DFT results

When KBaCo2Br8 (P-1) is calculated with r²SCAN+U+rVV10, the atomic volume is 31.6 Å^3/atom.

When Bi2Cu3O8 (P21/c) is calculated with r2SCAN, the atomic volume is 12.6 Å^3/atom.

We ran r2SCAN on ordered BaW0.5Mo0.5O4 (No. 82) and found that its atomic volume is 16.8 Å^3/atom.

When Ti3RuPd4 (P4/mmm) is calculated with r2SCAN, the atomic volume is 15.0 Å^3/atom.

We ran r²SCAN+rVV10 on Ac2PrRb3Se6 (No. 12) and found that its atomic volume is 34.9 Å^3/atom.

When AlMo2W (No. 40) is calculated with r2SCAN, the atomic volume is 15.2 Å^3/atom.

We ran r2SCAN on Ni2CaSiP (No. 129) and found that its atomic volume is 14.3 Å^3/atom.

When Bi2Au3K2Cs (No. 166) is calculated with r²SCAN+rVV10, the atomic volume is 31.9 Å^3/atom.